According to PET-OMat-S (machine-learned potential), MoV2N in P4/nmm has a Voigt–Reuss–Hill shear modulus of 88.31 GPa, a polycrystalline Young's modulus (Hill) of 235.9 GPa, an elastic constant C11 of 394.4 GPa, an elastic constant C12 of 214.2 GPa, an elastic constant C13 of 139.6 GPa and an elastic constant C33 of 383.8 GPa. According to SevenNet-0 (machine-learned potential), Zr2Ni4ZnAl in P-3m1 has a Voigt–Reuss–Hill shear modulus of 35.96 GPa, a polycrystalline Young's modulus (Hill) of 100.0 GPa, an elastic constant C11 of 194.8 GPa, an elastic constant C12 of 131.1 GPa, an elastic constant C13 of 122.2 GPa and an elastic constant C33 of 231.8 GPa. According to SevenNet-0+D3(BJ) (machine-learned potential), CrCl2 in Cmc21 (remark: not the ground state) has a Voigt–Reuss–Hill shear modulus of 9.75 GPa, a polycrystalline Young's modulus (Hill) of 24.03 GPa and a VRH Poisson's ratio of 0.232. According to r2SCAN+rVV10, C20H8I2Mn2O8S2 in P-1 has a Voigt–Reuss–Hill shear modulus of 5.77 GPa, a polycrystalline Young's modulus (Hill) of 14.98 GPa and a VRH Poisson's ratio of 0.298. According to MACE-MPA-0 (machine-learned potential), SmNiRuGe2 in I-4m2 has a Voigt–Reuss–Hill shear modulus of 50.61 GPa, a polycrystalline Young's modulus (Hill) of 130.6 GPa, an elastic constant C11 of 162.0 GPa, an elastic constant C12 of 61.27 GPa, an elastic constant C13 of 84.65 GPa and an elastic constant C33 of 150.3 GPa. At the SevenNet-0 (machine-learned potential) level, WNbSi4C6 in P3m1 shows a Voigt–Reuss–Hill shear modulus of 79.10 GPa, a polycrystalline Young's modulus (Hill) of 210.6 GPa, an elastic constant C11 of 309.5 GPa, an elastic constant C12 of 133.2 GPa, an elastic constant C13 of 153.6 GPa and an elastic constant C33 of 391.7 GPa. According to SevenNet-0 (machine-learned potential), CaCuCl6 in R-3 has a Voigt–Reuss–Hill shear modulus of 6.31 GPa, a polycrystalline Young's modulus (Hill) of 17.10 GPa, an elastic constant C11 of 20.57 GPa, an elastic constant C12 of 13.87 GPa, an elastic constant C13 of 22.31 GPa and an elastic constant C33 of 50.73 GPa. At the PET-OMat-S (machine-learned potential) level, Mn2CoPt in P4/mmm shows a Voigt–Reuss–Hill shear modulus of 68.16 GPa, a polycrystalline Young's modulus (Hill) of 180.8 GPa, a VRH Poisson's ratio of 0.326, a longitudinal sound velocity vl (polycrystalline) of 4.863 km s⁻¹, a transverse elastic wave velocity in the polycrystal of 2.470 km s⁻¹ and a Debye characteristic temperature from elastic data of 345.9 K. At the MACE-MPA-0 (machine-learned potential) level, HgGeO3 in R-3c shows a Voigt–Reuss–Hill shear modulus of 77.15 GPa, a polycrystalline Young's modulus (Hill) of 200.5 GPa, a VRH Poisson's ratio of 0.299, a longitudinal sound velocity vl (polycrystalline) of 5.356 km s⁻¹, a transverse elastic wave velocity in the polycrystal of 2.866 km s⁻¹ and a Debye characteristic temperature from elastic data of 424.0 K. According to PET-OMat-S+D3(BJ) (machine-learned potential), δ-GaSe in P63mc has a Voigt–Reuss–Hill shear modulus of 18.25 GPa, a polycrystalline Young's modulus (Hill) of 45.73 GPa, an elastic constant C11 of 90.84 GPa, an elastic constant C12 of 26.32 GPa, an elastic constant C13 of 9.59 GPa and an elastic constant C33 of 37.38 GPa. According to PET-MAD-S 1.6 (machine-learned potential), ordered PbGe0.4Sn0.6 in Imm2 has a Voigt–Reuss–Hill shear modulus of 13.59 GPa, a polycrystalline Young's modulus (Hill) of 36.61 GPa, a VRH Poisson's ratio of 0.347, a longitudinal sound velocity vl (polycrystalline) of 2.851 km s⁻¹, a transverse elastic wave velocity in the polycrystal of 1.381 km s⁻¹ and a Debye characteristic temperature from elastic data of 140.2 K. According to PET-OMAD-S (machine-learned potential), Ga3In3As4Sb2 in P3m1 has a Voigt–Reuss–Hill shear modulus of 18.27 GPa, a polycrystalline Young's modulus (Hill) of 48.90 GPa, an elastic constant C11 of 79.19 GPa, an elastic constant C12 of 33.19 GPa, an elastic constant C13 of 32.11 GPa and an elastic constant C33 of 103.4 GPa.